Computed values

Compound, Symmetry, System, Functional, Remark, ΔE_sub [eV]
wurtzite InAs, P63mc, "Si substituting for In, 1 in 18", MACE-MPA-0 (machine-learned potential), -, 1.09
In4TeS3, Pm, "Bi atom occupying a Te lattice site, 1 in every 4 substituted", PET-OMAD-S (machine-learned potential), doubtful: it relaxed to a cell whose proportions differ from the given one's by over 8%, 1.29